Calculated properties

RbCaF$_{3}$ (100)/SrTiN$_{2}$ (001) stack
functional: r2SCAN+rVV10
work of separation: 0.85 J/m²
shortest distance across: 2.47 Å
interface dipole: -0.37 eV

RbCl (100)/cubic HfO$_{2}$ (110) stack
functional: r2SCAN+rVV10
work of separation: 0.52 J/m²
shortest distance across: 2.66 Å
interface dipole: -1.06 eV

TaB$_{2}$ (10$\bar{1}$2)/MnAl (001) stack
functional: r2SCAN+rVV10
work of separation: 3.75 J/m²
shortest distance across: 2.04 Å
contact potential: 1.19 eV

P2/c LuTaO4(11-1) on I4/mmm Ca4Sb2O(001)
functional: r2SCAN+rVV10
work of separation: 0.71 J/m²
shortest distance across: 2.29 Å
interface dipole: -0.01 eV

ZrSiS (001)/In$_{4}$Sn$_{3}$O$_{12}$ (001) stack
functional: r2SCAN+rVV10
remark: this method failed a lab check: work of separation
work of separation: 0.81 J/m²

Cmcm NaAlF4(010) on P63mc ZnO(11-20)
functional: r2SCAN+rVV10
work of separation: 0.46 J/m²
shortest distance across: 2.26 Å
interface dipole: -1.00 eV

CuZn (110)/brookite-structured TiO$_{2}$ (110) stack
functional: r2SCAN+rVV10
remark: this method failed a lab check: a work of adhesion's change between two substrates
work of separation: 0.53 J/m²
work of adhesion (at most twice the metal's surface energy): 0.53 J/m²
contact angle: 132 degrees

Ga$_{2}$AsP (100) [zincblende (110)]/CuBr (110) stack
functional: r2SCAN+rVV10
work of separation: 1.13 J/m²
shortest distance across: 2.18 Å
interface dipole: -0.02 eV

YGe (010)/Xe (110) stack
functional: r2SCAN+rVV10
remark: this method failed a lab check: work of separation
work of separation: 0.20 J/m²

MgAl$_{2}$C$_{2}$ (10$\bar{1}$1)/ZnSiO$_{3}$ (110) stack
functional: r2SCAN+rVV10
work of separation: 1.87 J/m²
shortest distance across: 1.76 Å
interface dipole: -2.07 eV

Rh (001)/corundum-structured Al$_{2}$O$_{3}$ (11$\bar{2}$0) stack
functional: r2SCAN+rVV10
remark: this method failed a lab check: a work of adhesion's change between two substrates
work of separation: 1.67 J/m²
work of adhesion (at most twice the metal's surface energy): 1.67 J/m²
contact angle: 117 degrees

Sb (0001)/Y$_{2}$Si$_{2}$O$_{7}$ (111) stack
functional: r2SCAN+rVV10
remark: this method failed a lab check: a work of adhesion's change between two substrates
work of separation: 0.37 J/m²
work of adhesion (at most twice the metal's surface energy): 0.37 J/m²
contact angle: 77 degrees

CuGaSe$_{2}$ (110)/BP (110) stack
functional: r2SCAN+rVV10
work of separation: 1.04 J/m²
shortest distance across: 2.06 Å
interface dipole: -0.67 eV

NiAl (110)/Ti-ended Ti$_{2}$SC (0001) stack
functional: r2SCAN+rVV10
work of separation: 3.98 J/m²
work of adhesion (at most twice the metal's surface energy): 3.98 J/m²
contact angle: 7 degrees
spacing: 2.31 Å

TiSi$_{2}$ (021) [Cmcm]/cubic CdSe (110) stack
functional: r2SCAN+rVV10
remark: this method failed a lab check: work of separation
work of separation: 0.80 J/m²

Fm-3m Rb2S(111) on P-3m1 Pr2O2Se(0001)
functional: r2SCAN+rVV10
work of separation: 0.26 J/m²
shortest distance across: 2.90 Å
interface dipole: -1.33 eV

LaGa$_{2}$ (0001)/α-W (110) stack
functional: r2SCAN+rVV10
work of separation: 3.72 J/m²
shortest distance across: 2.64 Å
contact potential: -0.74 eV

PtSb (10$\bar{1}$0)/SrTiO$_{3}$ (100) stack
functional: r2SCAN+rVV10
remark: this method failed a lab check: work of separation
work of separation: 0.48 J/m²

Sr$_{2}$Sn (001)/ZrGeTe$_{4}$ (010) stack
functional: r2SCAN+rVV10
work of separation: 0.93 J/m²
shortest distance across: 2.86 Å
interface dipole: -2.22 eV

Ta$_{3}$N$_{5}$ (001)/trigonal La$_{2}$O$_{3}$ (0001) stack
functional: r2SCAN+rVV10
work of separation: 2.25 J/m²
shortest distance across: 1.89 Å
interface dipole: 0.01 eV

hexagonal GaN (11$\bar{2}$0)/AgAuF$_{4}$ (100) stack
functional: r2SCAN+rVV10
work of separation: 2.24 J/m²
shortest distance across: 1.82 Å
interface dipole: -1.62 eV

Ca$_{3}$WO$_{6}$ (10$\bar{1}$)/cubic CdS (110) stack
functional: r2SCAN+rVV10
work of separation: 1.11 J/m²
shortest distance across: 2.15 Å
interface dipole: -0.91 eV

V$_{2}$AlC (0001)/Rb$_{3}$AuO (110) stack
functional: r2SCAN+rVV10
remark: this method failed a lab check: work of separation
work of separation: 0.49 J/m²

Ru (0001)/NaTaO$_{3}$ (120) stack
functional: r2SCAN+rVV10
remark: this method failed a lab check: a work of adhesion's change between two substrates
work of separation: 1.23 J/m²
work of adhesion (at most twice the metal's surface energy): 1.23 J/m²
contact angle: 128 degrees

TiGe$_{2}$ (111)/Mg$_{2}$Sn (110) stack
functional: r2SCAN+rVV10
remark: this method failed a lab check: work of separation
work of separation: 1.25 J/m²

Pnma GeSe(100) on Immm LiC(112)
functional: r2SCAN+rVV10
work of separation: 0.30 J/m²
shortest distance across: 2.77 Å
interface dipole: 0.04 eV

Sm$_{2}$O$_{2}$Te (102)/NdSF (001) stack
functional: r2SCAN+rVV10
work of separation: 0.92 J/m²
shortest distance across: 2.40 Å
interface dipole: -1.36 eV

P-4m2 AlInP2(112) [zincblende (110)] on Pm-3m Ca3PN(110)
functional: r2SCAN+rVV10
work of separation: 1.04 J/m²
shortest distance across: 1.84 Å
interface dipole: 2.55 eV

Pd (001)/KCl (001) stack
functional: r2SCAN+rVV10
remark: this method failed a lab check: a work of adhesion's change between two substrates
work of separation: 0.60 J/m²
work of adhesion (at most twice the metal's surface energy): 0.60 J/m²
contact angle: 136 degrees

hexagonal YSi$_{2}$ (10$\bar{1}$0)/TaS$_{2}$ (0001) stack
functional: r2SCAN+rVV10
work of separation: 0.78 J/m²
shortest distance across: 2.30 Å
contact potential: -1.56 eV

P-4m2 AlInAs2(100) [zincblende (110)] on F-43m CuBr(110)
functional: r2SCAN+rVV10
work of separation: 0.97 J/m²
shortest distance across: 2.28 Å
interface dipole: 0.19 eV

InSe (0001) [P6$_{3}$/mmc]/BaS$_{3}$ (101) stack
functional: r2SCAN+rVV10
work of separation: 0.28 J/m²
shortest distance across: 3.24 Å
interface dipole: 0.11 eV